Simulation summary

At the SevenNet-0 (machine-learned potential) level, MgZrPbO5 [#2] shows a lowest q = 0 optical phonon frequency ν_opt (minus sign if imaginary) of 82.24 cm-1.
At the DFT (PBEsol) level, AlBP2 [#156] shows a volume per atom of 16 Å³ per atom.
According to N12, CaOF [C2/m] has a volume per atom of 13 Å³ per atom.
At the DFT (PBEsol) level, Ca2PdIn [#123] shows a formation energy from the elements of -0.5 eV/atom.